Simulation summary

## rhombohedral Ba$_2$GaGePt$_6$ (space group R$\bar{3}$m), neutral platinum-site vacancy, 30-atom supercell
DFT (PBEsol) results
near-Fermi-level density of states (DOS, window half-width ≈ 0.4 eV): 0.374 states/eV per atom

## hexagonal HfPdZn$_4$ (space group P6/mmm)
HISS results
near-Fermi-level density of states (DOS, window half-width ≈ 0.4 eV): 0.238 states/eV per atom

## hexagonal C$_2$SV$_4$Zn (space group P$\bar{6}$m2), neutral antisite zinc on the carbon sublattice, 32-atom supercell
HSE06 hybrid DFT results
near-Fermi-level density of states (DOS, window half-width ≈ 0.4 eV): 0.425 states/eV per atom

## MnAu4Al2 (space group I4/mmm)
DFT (PBEsol) results
near-Fermi-level density of states (DOS, window half-width ≈ 0.4 eV): 0.434 states/eV per atom
largest local magnetic moment (spin contribution): 3.492 μB

## monoclinic Ba$_2$Mg$_3$Si$_4$ (space group C2/m), substitutional aluminum on the magnesium site (site 2 of 3), Al doping level: 8.33%
r2SCAN+rVV10 results
near-Fermi-level density of states (DOS, window half-width ≈ 0.4 eV): 0.277 states/eV per atom

## tetragonal FeRu$_2$Ti$_3$ (space group P4/mmm), substitutional manganese on the ruthenium site, Mn doping level: 25%
HSEsol results
remark: doubtful: the average over energy may be far from the value at the Fermi level itself, and can even change the other way
near-Fermi-level density of states (DOS, window half-width ≈ 0.4 eV): 0.181 states/eV per atom

## trigonal C$_4$SiTaTi$_2$ (space group P3m1), substitutional germanium on the carbon site (next to 3 Si and 1 Ta), on 1 of 16 sublattice sites
DFT (PBEsol) results
near-Fermi-level density of states (DOS, window half-width ≈ 0.4 eV): 0.252 states/eV per atom

## tetragonal Ag$_5$Hg$_4$ (space group I4/mmm)
r2SCAN meta-GGA results
near-Fermi-level density of states (DOS, window half-width ≈ 0.4 eV): 0.271 states/eV per atom

## cubic Co$_4$NbSc (space group F$\bar{4}$3m), substitutional platinum on the cobalt site, on 1 of 16 sublattice sites
DFT (PBEsol) results
near-Fermi-level density of states (DOS, window half-width ≈ 0.4 eV): 1.274 states/eV per atom

## Rh3NiAl4 (space group P4/mmm)
rMS-RPBEl results
near-Fermi-level density of states (DOS, window half-width ≈ 0.4 eV): 0.351 states/eV per atom

## orthorhombic B$_2$Cr$_2$Ni (space group Immm), substitutional platinum on the nickel site, on 1 of 7 sublattice sites
HSE06 hybrid DFT results
near-Fermi-level density of states (DOS, window half-width ≈ 0.4 eV): 0.356 states/eV per atom

## tetragonal Al$_2$CrGa (space group I4/mmm), neutral antisite aluminum on the gallium sublattice, 32-atom supercell
DFT-LDA results
near-Fermi-level density of states (DOS, window half-width ≈ 0.4 eV): 0.383 states/eV per atom
net spin magnetisation per cell: 0.062 μB
largest local magnetic moment (spin contribution): 2.235 μB

## hexagonal Ag$_2$In (space group P$\bar{6}$m2), neutral indium-site vacancy (site 3 of 3), 48-atom supercell
r2SCAN+D3(BJ)-ATM+SOC results
remark: doubtful
near-Fermi-level density of states (DOS, window half-width ≈ 0.4 eV): 0.242 states/eV per atom

## hexagonal Mo$_4$NbP$_6$Ta (space group P$\bar{6}$m2), neutral antisite molybdenum on the niobium sublattice, 48-atom supercell
SOGGA results
near-Fermi-level density of states (DOS, window half-width ≈ 0.4 eV): 0.435 states/eV per atom

## 1T-tantalum disulphide, substitutional ruthenium on the tantalum site, Ru doping level: 25%
DFT-LDA results
near-Fermi-level density of states (DOS, window half-width ≈ 0.4 eV): 0.287 states/eV per atom

## β-thorium disilicide, neutral thorium-site vacancy, 24-atom supercell
HSE06 hybrid DFT results
remark: doubtful
near-Fermi-level density of states (DOS, window half-width ≈ 0.4 eV): 0.473 states/eV per atom

## Ba4RhO6 (space group I4/mmm), neutral O vacancy (next to 2 Rh), 33-atom cell
HSEsol results
remark: doubtful: the result may owe much to the strain of another method's geometry
near-Fermi-level density of states (DOS, window half-width ≈ 0.4 eV): 0.214 states/eV per atom

## triclinic Au$_8$Ba$_3$Sn$_3$ (space group P$\bar{1}$), substitutional arsenic on the tin site (5-fold site), on 1 of 6 sublattice sites
DFT (PBEsol) results
near-Fermi-level density of states (DOS, window half-width ≈ 0.4 eV): 0.402 states/eV per atom

## Mg3Sc9O2 (space group P-3m1), Ni substituting for Mg (site 1 of 2), 1 in 6
r2SCAN+rVV10 results
near-Fermi-level density of states (DOS, window half-width ≈ 0.4 eV): 0.893 states/eV per atom

## Nb4O5 (space group P42/nmc), N substituting for O (site 1 of 2), 2.5% N
r2SCAN meta-GGA results
near-Fermi-level density of states (DOS, window half-width ≈ 0.4 eV): 0.305 states/eV per atom

## tetragonal BiSb$_5$Sc$_8$ (space group I$\bar{4}$)
DFT (PBEsol) results
near-Fermi-level density of states (DOS, window half-width ≈ 0.4 eV): 0.950 states/eV per atom

## rhombohedral NiPd$_4$ (space group R$\bar{3}$m)
r2SCAN+rVV10 results
near-Fermi-level density of states (DOS, window half-width ≈ 0.4 eV): 0.986 states/eV per atom
degree of spin polarisation around E$_F$: -35.25 %
largest local magnetic moment (spin contribution): 1.129 μB

## cubic Ni$_4$ScZn (space group F$\bar{4}$3m)
mBEEF results
near-Fermi-level density of states (DOS, window half-width ≈ 0.4 eV): 0.660 states/eV per atom

## orthorhombic Al$_3$InLa$_2$Pd$_4$ (space group C222), neutral antisite palladium on the aluminum sublattice (4-fold site), 30-atom supercell
r2SCAN meta-GGA results
near-Fermi-level density of states (DOS, window half-width ≈ 0.4 eV): 0.622 states/eV per atom